Simulation summary

Calculations on In1 Mg8 Zn2 [#71] with r²SCAN yield a reflectance at a wavelength of 450 nm of 83 %, a reflectance at a wavelength of 550 nm of 82 %, a reflectance at a wavelength of 633 nm of 81 % and a reflectance at a wavelength of 650 nm of 81 %.